First-principles data

| Crystal | Space group | Theory | Lattice constant a [Å] | Lattice constant c [Å] | Density [g/cm³] | Mean distance to the nearest neighbour [Å] | Shortest distance between two atoms [Å] |
|---|---|---|---|---|---|---|---|
| HfNi3 | R-3m | r²SCAN | 5.233 | 19.09 | 11.70 | 2.512 | 2.436 |